First-principles data

Within r2SCAN+rVV10, Zn$_4$TeSe$_3$ [No. 215] is found to have a F$_{vib}$ including zero-point energy at 50 K of 27 meV/atom, a F$_{vib}$ including zero-point energy at 100 K of 22 meV/atom, a F$_{vib}$ including zero-point energy at 200 K of -1 meV/atom, a F$_{vib}$ including zero-point energy at 298 K of -34 meV/atom, a F$_{vib}$ including zero-point energy at 600 K of -180 meV/atom and a F$_{vib}$ including zero-point energy at 1000 K of -433 meV/atom.